First-principles data

Calculations on W_Mo (4-fold site) in CoRuMoSi3 in R3m, no. 160 (on 1 of 6 sublattice sites) with HSEsol yield a N(E) within ~0.4 eV of EF of 0.249 states/eV per atom.